DFT results

With DFT-PBEsol, we obtain for the (101) surface of Zr4NiBi2 in I4/mcm (11.5 Å film) a density of states within about 0.2 eV of the Fermi level of 1.027 states/eV per atom.

With hybrid DFT (HSE06), we obtain for DyAgPb in P6<sub>3</sub>mc a calculated band gap of 0.0 eV.

Calculations on Re replacing Y (Re<sub>Y</sub>) in monoclinic YNbO<sub>4</sub> (1 of 8 replaced) with DD-RSH-CAM yield a calculated gap between filled and empty levels of 2.576 eV, a net spin moment of the cell of 2 μB and a largest spin moment on one atom of 1.288 μB.

With DFT (LDA), we obtain for MgTaGe in P4/nmm a density of states within about 0.2 eV of the Fermi level of 0.390 states/eV per atom.

With MACE-MPA-0 (machine-learned potential), we obtain for IrZn2Ge in P63/mmc an elastic constant C44 of 39.12 GPa, a Poisson's ratio (Hill average) of 0.375, a longitudinal speed of sound in a polycrystal of 4.279 km/s, a transverse speed of sound in a polycrystal of 1.915 km/s and an elastic Debye temperature of 256.3 K.

With hybrid DFT (HSE06), we obtain for Cs<sub>3</sub>GeF<sub>7</sub> in P4/mbm a calculated widest gap near the Fermi level of 6.924 eV and a calculated gap between filled and empty levels of 6.924 eV.

Calculations on Ba<sub>6</sub>SrCa<sub>5</sub>Mg<sub>4</sub> in C2/m with vdW-DF-cx yield a density of states within about 0.4 eV of the Fermi level of 1.109 states/eV per atom.

With SevenNet-l3i5 (machine-learned potential), we obtain for a neutral Ti vacancy (site 2 of 3) in Ti5Pt4Pd in P4/mmm (40-atom cell, from the pure elements) a formation energy of 1.9 eV.